compound & system & functional & remark & result \\
\hline
SiH$_{2}$Cl$_{2}$ adsorbed on the PF$_{3}$-precovered Si-terminated NiSi$_{2}$(111) surface (1.7 PF$_{3}$/nm²) & slab area 1.15 × 10⁻¹⁴ cm² per cell & rev-vdW-DF2 & an adsorbed state may be short-lived & intra-adsorbate Cl–Si bond length 2.06 Å; intra-adsorbate Si–H bond length 1.48 Å \\
SiCl$_{4}$ adsorbed on the Si-terminated Mo$_{3}$Si(110) surface precovered with 5.9 Si atoms/nm² & slab area 1.35 × 10⁻¹⁴ cm² per cell & rev-vdW-DF2 & - & intra-adsorbate Cl–Si bond length 2.04 Å \\
Si2Cl6 adsorbed on Si-terminated NbSi2(10-12) precovered with 6.5 CH3 per nm² & 1.53 nm² cell & rev-vdW-DF2 & the surface itself rearranges; may include a further rebuilding of the surface & intra-adsorbate Cl–Si bond length 2.05 Å; Si–Si bond length in the adsorbate 2.36 Å \\